When Sr-Ge codoped zincblende AlN with 12.5% and 12.5% of the cations replaced, respectively (fully relaxed, single Al₃₆Sr₆Ge₆N₄₈ SQS) is calculated with HSE06 on r2SCAN+rVV10 geometries (remark: this method missed its lab check), the calculated Eg (counting any defect levels) is 2.95 eV.
When Al₀.₆₇Sc₀.₃₃N in the sodium chloride structure with Si occupying 8.33% of the cation positions and C occupying 8.33% of the anion positions (fully relaxed, single Al₂₈Sc₁₆Si₄C₄N₄₄ SQS) is calculated with HSE06 on r2SCAN+rVV10 geometries (remark: this method missed its lab check), the calculated Eg (counting any defect levels) is 2.20 eV.
When w-ZnO with 4.17% Al and 2.08% compensating vacancies on the cation sublattice (fully relaxed, single Zn₄₅Al₂O₄₈ SQS) is calculated with HSE06 on r2SCAN+rVV10 geometries (remark: this method missed its lab check), the calculated Eg (counting any defect levels) is 2.30 eV.
We ran HSE06 on r2SCAN+rVV10 geometries on ZrO₂ (Pca2₁) (biaxial strain +1% in the (011) film plane, domain-wall-free switching along the path that swaps polar and spacer layers) and found that its calculated Eg (at the transition state) is 5.86 eV.
When monoclinic (P21/c) Hf0.5Zr0.5O2 with Ge on 6.25% of the cation sites and Ce on 6.25% of the cation sites (stress-free, one quasi-random Hf14Zr14Ge2Ce2O64 cell) is calculated with DFT-HSE06 (remark: not checked against measurements), the calculated Eg (counting any defect levels) is 4.35 eV.
We ran HSE06 on r2SCAN+rVV10 geometries on wurtzite AlN alloyed with Zn and Ti at 8.33% and 8.33% of the cation sites, respectively ((0001) film with εxx = εyy = -3% in the film plane, one Al₄₀Zn₄Ti₄N₄₈ SQS supercell, all dipoles reversed together via the layered hexagonal structure) and found that its calculated Eg (at the transition state) is 2.51 eV.
When Gd,Si-codoped polar orthorhombic (Pca2_1) Hf₀.₅Zr₀.₅O₂ with Gd on 6.25% and Si on 3.12% of the cation sites and compensating vacancies on 1.56% of the O sites (fully relaxed, single Zr₁₅Hf₁₄Gd₂SiO₆₃ SQS) is calculated with DFT-HSE06 (remark: not checked against measurements; 4f levels left out), the calculated Eg (counting any defect levels) is 5.35 eV.
When anatase TiO2 with 2 La for Ti and 1 W for Ti in 16 formula units (lowest arrangement found, stress-free, space group P1) is calculated with HSE06 on r2SCAN+rVV10 geometries (remark: not checked against measurements), the calculated Eg is 3.55 eV.
When the wurtzite polymorph of Al₀.₇₅Sc₀.₂₅N with As substituting for 2.08 of every 100 anions (fully relaxed, single Al₃₆Sc₁₂N₄₇As SQS) is calculated with HSE06 on r2SCAN+rVV10 geometries (remark: this method missed its lab check), the calculated Eg (counting any defect levels) is 3.85 eV.
We ran HSE06 on r2SCAN+rVV10 geometries on polar orthorhombic (Pca21) ZrO₂ with Y on 6.25% of the cation sites and H on 3.12% of the anion sites (zero stress, single Zr₃₀Y₂O₆₂H₂ SQS, homogeneous polarization switching via Pbcm, O ions crossing the cation planes) and found that its calculated Eg (at the transition state) is 5.58 eV.
When monoclinic HfO₂ (P21/c) alloyed with Ba and Ta at 3.12% and 6.25% of the metal sites, respectively (fully relaxed, single Hf₂₉Ta₂BaO₆₄ SQS) is calculated with HSE06 on r2SCAN+rVV10 geometries (remark: not checked against measurements), the calculated Eg (counting any defect levels) is 4.97 eV.
When layered hexagonal (held flat) ZnS with Mg on 33.3% of the cation sites (stress-free, one quasi-random Zn32Mg16S48 cell) is calculated with DFT (LDA) (remark: the same calculation in HSE06 missed its lab check), the calculated Eg (counting any defect levels) is 1.40 eV.
We ran HSE06 on r2SCAN+rVV10 geometries on Li-Nb codoped zincblende GaN with 16.7% and 16.7% of the cations replaced, respectively (fully relaxed, single Ga₃₂Li₈Nb₈N₄₈ SQS) (remark: this method missed its lab check) and found that its calculated Eg (counting any defect levels) is 1.73 eV.
We ran HSE06 on r2SCAN+rVV10 geometries on polar orthorhombic (Pca21) ZrO2 with N on 3.12% of the anion sites and Cl on 3.12% of the anion sites (stress-free, Zr32O60N2Cl2 cell) (remark: not checked against measurements) and found that its calculated Eg (counting any defect levels) is 4.90 eV.
We ran HSE06 on r2SCAN+rVV10 geometries on antipolar orthorhombic (Pbca) Hf₀.₅Zr₀.₅O₂ doped with 3.12 cat.% Zn, charge-compensated by oxygen vacancies on 1.56% of the O sites (εxx = εyy = 0% referred to the polar phase's (001) plane, this phase's own lowest-energy orientation, one SQS realization, Zr₁₆Hf₁₅ZnO₆₃) (remark: not checked against measurements) and found that its calculated Eg (counting any defect levels) is 5.30 eV.
When wurtzite AlN with Mg on 16.7% of the cation sites and Hf on 16.7% of the cation sites ((0001) film at +2% biaxial strain, one quasi-random Al32Mg8Hf8N48 cell) is calculated with HSE06 on r2SCAN+rVV10 geometries (remark: this method missed its lab check), the calculated Eg (counting any defect levels) is 3.30 eV.
When w-GaN:In with In at 16.7% of cation sites ((0001) film with εxx = εyy = -3% in the film plane, one Ga₄₀In₈N₄₈ SQS supercell, all dipoles reversed together via the layered hexagonal structure) is calculated with HSE06 on r2SCAN+rVV10 geometries, the calculated Eg (at the transition state) is 2.31 eV.